DFT results

formula; symmetry; case; method; V/N [Å³/atom]
ordered Sn0.5Si0.5HfO4; P2; -; PBEsol; 11
W2MoN3; Amm2; -1% biaxial strain in the (001) plane; PBEsol; 10
Li2MgSb2O7; I4/mmm; at 3 GPa; PET-OMAD-S+D3(BJ) (machine-learned potential); 11
TlGaTeSe; Ama2; -; PBEsol; 27